First-principles data

ωB97X-D3(BJ) gives the gas-phase oxidative addition IrCp + HI → IrHCpI a Hirshfeld charge on the Ir in the first reactant of 0.05 e, a I-H distance (reacting bond in the second reactant) of 1.61 Å, a I-H Mayer bond order (reacting bond in the second reactant) of 0.99 and a Hirshfeld charge on the I in the second reactant of -0.06 e.

ωB97X-D3(BJ) predicts that the gas-phase oxidative addition IrCl3 + HI → IrHCl3I has a Hirshfeld charge on the Ir in the first reactant of 0.28 e, a I-H distance (reacting bond in the second reactant) of 1.61 Å, a I-H Mayer bond order (reacting bond in the second reactant) of 0.99 and a Hirshfeld charge on the I in the second reactant of -0.06 e.